{"compound": "cubic BN", "space_group": "F-43m, cubic", "system": "arsenic at the nitrogen position, q = +2", "method": "DFT-HSE06", "remark": "rough, as its electronic state depends on the k-points; the force constants are rough", "longitudinal force constant ΦL(As–B) for the 3 B atoms nearest to As [eV/Å²]": 22.5, "spring constant along the line from arsenic to the 4th closest boron atom [eV/Å²]": 9.0}